Relaxed structures from a DFT study of C on B's site next to a vacancy of B in BN (P63/mmc); at the measured lattice

They can include metastable forms, forms that only their symmetry keeps from distorting, and reference structures, such as a clean host or a free molecule. Many lattices were held, and may come from another functional. Learned potentials proposed many of the starting structures, and made any amorphous part.

A supercell with the defect (82 B, 1 C and 84 N atoms, net moment 2 μB), relaxed in HSE06:
167
Lattice="-8.764 6.5056 -6.661 -8.764 6.5056 6.661 8.764 6.5056 -6.661" pbc="T T T"
N -0.008 11.609 -11.658
B -1.277 12.339 -11.657
N -1.303 13.812 -11.659
B -6.258 9.407 -8.333
B -3.756 9.407 -8.334
B -1.253 9.407 -8.331
B 1.252 9.406 -8.325
B 3.756 9.405 -8.322
N -5.007 10.129 -8.334
N -2.504 10.129 -8.333
N 0 10.129 -8.328
N 2.505 10.129 -8.324
B -5.006 11.576 -8.341
B -2.506 11.576 -8.339
B 0 11.575 -8.33
N -6.259 12.298 -8.334
N -3.756 12.297 -8.327
N -1.251 12.298 -8.332
B -6.259 13.743 -8.335
B -3.755 13.74 -8.338
B -1.252 13.742 -8.329
N -5.007 14.466 -8.336
N -2.503 14.466 -8.332
B -5.008 15.91 -8.331
N -6.259 16.634 -8.329
N 3.626 4.989 -5.002
N 6.357 5.029 -4.993
N -6.268 5.088 -4.997
N -3.761 5.083 -4.996
N -1.256 5.079 -4.996
N 1.241 5.075 -4.998
B -7.52 5.812 -4.997
B -5.013 5.806 -4.996
B -2.506 5.803 -4.996
B -0.002 5.801 -4.997
B 2.502 5.815 -4.999
N -2.502 7.249 -4.996
N 0.014 7.248 -4.997
N -7.533 7.26 -4.997
N -5.015 7.253 -4.996
N 2.545 7.257 -4.998
N 5.115 7.321 -4.996
B -8.776 7.996 -4.997
B -6.268 7.976 -4.996
B -3.756 7.972 -4.996
B -1.243 7.968 -4.996
B 1.278 7.966 -4.997
B 3.815 7.968 -4.997
C 6.234 7.976 -4.997
N -8.756 9.427 -4.997
N -6.258 9.421 -4.996
N -3.754 9.417 -4.996
N -1.248 9.414 -4.996
N 1.261 9.412 -4.996
N 3.769 9.415 -4.997
B -10 10.131 -4.996
B -7.5 10.149 -4.996
B -5.003 10.143 -4.996
B -2.5 10.138 -4.996
B 0.005 10.133 -4.996
B 2.508 10.134 -4.996
N -10.016 11.571 -4.996
N -7.509 11.589 -4.996
N -5.007 11.588 -4.996
N -2.503 11.583 -4.996
N 0.001 11.578 -4.996
B -8.762 12.305 -4.996
B -6.256 12.315 -4.996
B -3.754 12.309 -4.996
B -1.252 12.304 -4.996
N -1.255 13.75 -4.996
N -8.764 13.75 -4.996
N -6.262 13.76 -4.996
N -3.758 13.755 -4.996
B -10.015 14.472 -4.996
B -7.515 14.483 -4.996
B -5.009 14.481 -4.996
B -2.506 14.476 -4.996
N -10.014 15.917 -4.996
N -7.519 15.931 -4.996
N -5.013 15.927 -4.996
B -8.774 16.659 -4.996
B -6.266 16.651 -4.996
B -2.503 2.899 -1.666
B 0.002 2.901 -1.668
N -3.755 3.623 -1.662
N -1.251 3.623 -1.663
N 1.253 3.623 -1.669
B -6.26 5.069 -1.665
B -3.755 5.069 -1.665
B -1.251 5.069 -1.667
B 1.254 5.07 -1.672
N -7.511 5.792 -1.667
N -5.007 5.791 -1.664
N -2.503 5.791 -1.664
N 0 5.792 -1.667
B -7.511 7.238 -1.665
B -5.007 7.238 -1.663
B -2.504 7.238 -1.664
B 0 7.238 -1.668
N -8.763 7.96 -1.669
N -6.259 7.96 -1.664
N -3.755 7.96 -1.662
N -1.252 7.961 -1.664
N 1.252 7.961 -1.669
B -11.267 9.404 -1.666
B -8.762 9.406 -1.664
B -6.258 9.407 -1.66
B -3.756 9.407 -1.658
B -1.253 9.407 -1.661
B 1.252 9.406 -1.667
N -12.519 10.128 -1.669
N -10.015 10.128 -1.668
N -7.511 10.129 -1.663
N -5.007 10.129 -1.659
N -2.504 10.129 -1.658
N 0 10.129 -1.663
B -15.024 11.574 -1.666
B -12.519 11.574 -1.666
B -10.015 11.575 -1.664
B -7.51 11.575 -1.659
B -5.006 11.576 -1.652
B -2.506 11.576 -1.653
B 0 11.575 -1.662
N -13.771 12.297 -1.667
N -11.267 12.297 -1.667
N -8.764 12.297 -1.664
N -6.259 12.298 -1.658
N -3.755 12.297 -1.666
N -1.251 12.298 -1.659
B -13.771 13.743 -1.668
B -11.268 13.744 -1.667
B -8.764 13.744 -1.664
B -6.259 13.743 -1.657
B -3.755 13.74 -1.655
B -1.252 13.742 -1.663
N -15.023 14.466 -1.667
N -12.519 14.466 -1.669
N -10.016 14.466 -1.667
N -7.512 14.466 -1.662
N -5.007 14.466 -1.656
N -2.503 14.466 -1.661
N -2.49 2.87 1.664
B -3.755 3.619 1.664
N -6.256 5.07 1.665
N -3.744 5.06 1.664
B -7.512 5.792 1.665
B -5.003 5.786 1.665
B -2.5 5.793 1.665
N -7.517 7.235 1.665
N -5.007 7.228 1.664
N -2.5 7.234 1.665
B -8.767 7.965 1.665
B -6.264 7.95 1.664
B -3.755 7.952 1.664
N -11.273 9.417 1.665
N -8.77 9.411 1.665
N -6.274 9.39 1.664
N -3.756 9.389 1.664
B -12.524 10.142 1.665
B -10.02 10.138 1.665
B -7.516 10.132 1.664
B -5.004 10.101 1.662
B -2.521 10.127 1.666
N -7.511 5.792 4.997
B -7.511 7.238 4.995
N -8.763 7.96 4.999
